First-principles data

Task: estimate the HSE06 hybrid DFT result for an O atom (bonded to 2 Ge at 1.77 Å with an angle of 125°; 5.0 Å into the amorphous GeO2 from the interface) in a stack of GeO₂/Ge(001) stack (remark: one small model of the interface).
Answer: IAO atomic charge of oxygen in the electronic ground state -0.83 e

Task: estimate the ωB97M-V//ωB97X-D3(BJ) result for the gas-phase dissociative ionization e⁻ + InMe(PH3) → InMe + PH3⁺ + 2 e⁻ (remark: not checked against measurements).
Answer: 0 K thermochemical limit for the reaction 9.97 eV

Q: What does HSE06 hybrid DFT give for polar o-Hf₀.₅Zr₀.₅O₂ with 18.8% of the cations replaced by Er and 4.69% of the O sites left vacant as compensation (stress-free, one Hf₁₃Zr₁₃Er₆O₆₁ SQS, monodomain, 1 = long axis, 3 = polarization direction with fluorite as the nonpolar reference) (remark: not checked against measurements; the polar phase is strongly distorted; a more distorted form of the stress-free polar phase is lower)?
A: The piezoelectric coefficient e31 is -0.28 C m⁻², the piezoelectric coefficient e32 is -0.72 C m⁻², the piezoelectric coefficient e15 is 0.07 C m⁻² and the piezoelectric coefficient e24 is 0.65 C m⁻².

Task: estimate the RPBE-D3(0) on r²SCAN+rVV10 geometries result for one Ne atom on free-standing pristine monolayer 1T-HfS2 (remark: r2SCAN+rVV10 missed its lab check on the few such cases measured; bonds of the sheet break open; may not be converged; partly strain, at r2SCAN+rVV10's lattice constant).
Answer: potential energy at the permeation saddle point relative to infinite gas–sheet separation 4.26 eV and activation barrier E_a for the physisorbed species to penetrate the sheet 4.30 eV

Q: What does HSE06 hybrid DFT give for near-interface P_In in an Al₂O₃/InP(001) stack with an In-terminated InP surface (0.9 Å into the InP from interface 1, the upper cation-terminated (001) face of InP against Al2O3, at a site bonded to 3 O + 2 P) (remark: one site in one model; shallow levels aren't counted)?
A: The equilibrium trap charge state with the Fermi level at E_v of InP is 0.00 e and the q(E_F = E_CBM), InP is -1 e.

Task: estimate the r²SCAN-D4//ωB97X-D3(BJ) result for the electron-impact fragmentation of Re(OH)₄ gas into the positive ion Re(OH)₃⁺ and the negative ion OH⁻ (remark: not checked against measurements; a ground state's spin is unsure).
Answer: 0 K thermochemical limit for the reaction 9.23 eV

Q: What does r2SCAN meta-GGA give for substitutional nitrogen on the oxygen site paired with substitutional nitrogen on the oxygen site in cuprite cuprous oxide (charge -1, D2d symmetry, local vibrational mode: the 3rd highest of 3, shared by the defect's N and N, 2-fold degenerate) (remark: its lab check passed, but had no case like this; a nearby empty level may soften the modes too much)?
A: The change in harmonic vibrational wavenumber upon ¹⁵N labeling of both ¹⁴N atoms in the defect is -17.1 cm⁻¹.

Q: What does CCSD(T)//ωB97X-D3(BJ) give for gaseous Ni(CO)3 (name: tricarbonylnickel) (remark: a large triples correction)?
A: The IE_ad is 8.19 eV.

Task: estimate the transition-state theory on HSE06-D3(BJ)//r²SCAN+rVV10 result for the reaction O-H* + Hf(MeCp)2Me2 → O-Hf(MeCp)2Me* + CH4 (Hf(MeCp)2Me2 = dimethylbis(methylcyclopentadienyl)hafnium) at a full inhibitor layer of (dimethylamino)trimethylsilane (bound by SiMe3(NMe2) + H* → SiC3H9* + C2H7N; 2.5 per nm²) on amorphous HfO2 with 6.7 OH per nm² (1.19 nm² cell, gas at 10 Pa) (remark: not checked against measurements; a surface atom is drawn up, over an unknown barrier; an unconfirmed saddle; one patch of a glass that a learned potential made; with estimated vibrations).
Answer: log10(r_net / s⁻¹) per site at 150 °C, competing reactions neglected -22.4, log10(r_net / s⁻¹) per site at 250 °C, competing reactions neglected -18.8 and log10(r_net / s⁻¹) per site at 350 °C, competing reactions neglected -16.3

Q: What does GGA-PBEsol give for an isolated Ag adatom on H-covered Ru(0001) (1 ML H, fcc sites) (adsorbed without reacting with the surface) (remark: the same calculation in r2SCAN+rVV10 missed its lab check)?
A: The −E_ads, relative to the free atom (positive for stable adsorption) is 1.97 eV.

Q: What does ωB97X-D3(BJ) give for gaseous P(OH)2⁻ (triplet, in loosely held pieces, anion of: dihydroxophosphorus) (remark: a ground state's spin is unsure)?
A: The shortest P–O interatomic distance is 1.544 Å.

Q: What does HSE06 on r²SCAN geometries give for an O atom (bonded to 4 Ga; 3.27 Å from the defect) at an O vacancy (charge +2; the missing O was bonded to 3 Ga; nearest metals Ga at 1.7 Å, Ga at 2.0 Å, Ga at 2.0 Å, Ga at 3.0 Å and Ga at 3.5 Å) in amorphous Ga2O3 (remark: such values missed their lab check; a learned potential made the glass; includes a lasting rearrangement of the glass)?
A: The ¹⁷O NMR quadrupolar coupling parameter C_Q is 3.48 MHz.

Q: What does optB88-vdW//rev-vdW-DF2 give for CH3CC adsorbed on Si-terminated PtSi(011) (axes b < a < c) (remark: the same calculation in rev-vdW-DF2 missed its lab check)?
A: The formation energy (reference species: CH₄(g), H₂(g)) is 3.64 eV.

Q: What does LAK + Boltzmann transport with a constant mean free path give for LaPdGa6 (P4/mmm) (r2SCAN structure) (remark: the same calculation in r2SCAN missed its lab check; so anisotropic that a polycrystal's value can lie far from the mean)?
A: The normal Hall coefficient at 295 K (low field along a, negative for n-type conduction) is 9.06 ×10⁻¹⁰ m³/C, the low-field ordinary Hall coeff. (295 K, B ∥ c, n-type negative) is 4.44 ×10⁻¹⁰ m³/C and the directional mean of the ordinary Hall coefficient for ω_cτ ≪ 1 at 295 K (R_H < 0 for electrons) is 7.52 ×10⁻¹⁰ m³/C.

Task: estimate the DD-PBE0 on HSE06 geometries result for the hydrogen interstitial paired with substitutional arsenic on the silicon site in quartz (silica) (P3₂21) (charge +1, spin 1/2, about C1 symmetry, nucleus: As with 4 O at 1.71 to 2.20 Å, part of the defect and with the most spin) (remark: this charge is never the stable one).
Answer: quadrupole coupling constant e²qQ/h of ⁷⁵As -81.8 MHz and Voronoi atomic spin population ρ 0.417 electrons

Q: What does r²SCAN+rVV10 give for the reaction N-H* + Hf(NMe2)4 → N-Hf(NMe2)3* + HNMe2 (Hf(NMe2)4 = tetrakis(dimethylamido)hafnium) at a full inhibitor layer of CF3COOH (bound by CF3COOH + NH2* → C2O2F3* + NH3; 3.4 per nm²) on a-Si₃N₄ surface bearing 4.3 NH₂ groups and 4.3 NH groups per nm² (A = 1.16 nm² per cell) (remark: one patch of a glass that a learned potential made; the slab has a lower form)?
A: The QTAIM charge of the reacting H atom at the transition state is 0.51 e and the QTAIM charge of the reacting Hf atom at the transition state is 2.43 e.